{"compound": "Mg2NaK3Si2O8", "space_group": "Pca2_1, #29", "method": "r2SCAN+rVV10, from the elastic constants", "longitudinal sound velocity v_l (polycrystalline average) [km/s]": 6.37, "shear-wave speed in the polycrystal [km/s]": 3.60, "Θ_D (elastic) [K]": 494}
{"compound": "Sn2Th3S3", "space_group": "I4/mmm, #139", "method": "r2SCAN+rVV10", "mass density [g/cc]": 8.84, "energy above the convex hull of competing phases [meV/atom]": 85, "cohesive energy per atom [eV atom⁻¹]": 5.99, "electronic DOS g(E_F) [per eV per atom]": 0.58}
{"compound": "ordered Ge0.25Si0.75", "space_group": "I-42d, #122", "system": "temperature: 300", "method": "HSE06", "lattice thermal conductivity (LTC) along the highest-LTC direction, HSE06-BTE, 300 K [W/(m K)]": 73.92, "isotopically pure mean κ_L at 300 K (HSE06, BTE) [W/(m K)]": 78.28, "fraction of the scattering of heat-carrying phonons arising from four-phonon (4ph) processes in an HSE06 Boltzmann transport calculation at 300 K [%]": 5.8, "Λ_50 at 300 K (phonon BTE, HSE06) [nm]": 1511.2, "κ_L along a at 300 K (HSE06, BTE) [W/(m K)]": 73.92, "HSE06-BTE κ_l ∥ b at 300 K [W/(m K)]": 73.92, "experiment": "Ge0.25Si0.75 (alloy, amorphous): thermal conductivity = 0.76 W/(m K) (298 K, sputtered film, out-of-plane)"}
{"compound": "aeschynite-type Nb2CaO6", "system": "(010) face", "method": "r2SCAN", "specific surface energy [J m-2]": 0.90}
{"compound": "Mo2MgN2S2", "space_group": "P-3m1, #164", "system": "(0001) face", "method": "r2SCAN", "ionisation energy [eV]": 4.91}
{"compound": "Zn6Pd3O6(BO3)2", "space_group": "Cmmm", "system": "(110) surface", "method": "r2SCAN", "ionisation energy [eV]": 5.62}
{"compound": "CsLiS", "space_group": "P4/nmm", "method": "r2SCAN", "cell volume per atom [Å3/atom]": 26.1}
{"compound": "Al2Sr3Ge2", "space_group": "Immm, #71", "method": "phonons alone in r2SCAN, at 300 K", "electron MFP at 300 K from r²SCAN [nm]": 7.7}
{"compound": "In2CaSe3", "space_group": "P-3m1, #164", "method": "r2SCAN+rVV10, for the best-conducting or the mean polarisation", "remark": "above a zero of ε1 at 0.24 eV that is too damped to count", "energy of the first plasmon for the polarisation of highest conductivity or averaged over polarisations [eV]": 1.49}
{"compound": "Ru2TiO6", "space_group": "P4_2/mnm, #136", "method": "r2SCAN", "calculated lowest direct bandgap [eV]": 0.24}
{"compound": "Cu2LiS2", "space_group": "I-42d, #122", "system": "(112) face", "method": "r2SCAN", "specific surface energy [J m-2]": 0.41}
{"compound": "Al5Zr2Si", "space_group": "C2/m, #12", "system": "(112) face", "method": "r2SCAN", "electron work function [eV]": 4.12}
{"compound": "K2AuAl3Te6", "space_group": "C2/c", "method": "r2SCAN", "formation energy per atom [eV atom⁻¹]": -0.77}
{"compound": "orthorhombic MgCsH3", "system": "temperature: 300", "method": "r2SCAN", "r2SCAN-BTE phonon thermal conductivity at 300 K, maximised over all directions [W/(m K)]": 2.96, "isotopically pure average lattice thermal conductivity at 300 K (r2SCAN, BTE) [W/(m K)]": 2.45, "relative weight of four-phonon processes in the scattering of heat-conducting phonons at 300 K (r2SCAN Boltzmann transport) [%]": 12.0, "phonon mean free path at 50% cumulative lattice thermal conductivity at 300 K (BTE, r2SCAN) [nm]": 50.5, "κ_ph,a (300 K, r2SCAN BTE) [W/(m K)]": 2.25, "lattice thermal conductivity along the b axis at 300 K (BTE, r2SCAN) [W/(m K)]": 2.96}
{"compound": "Sn2AlGe2", "space_group": "I-4, #82", "method": "r2SCAN+rVV10", "formation energy per atom [eV atom⁻¹]": 0.12}
{"compound": "Ag2Zn2ThSiO4(AsO4)2", "space_group": "I41/acd", "system": "temperature: 300", "method": "Boltzmann equation in r2SCAN", "mean fractional phonon linewidth ⟨Γ/ω⟩ at T = 300 K from r²SCAN [%]": 3.8, "relative coherence contribution to the lattice thermal conductivity at 300 K (BTE, r2SCAN) [%]": 38.56}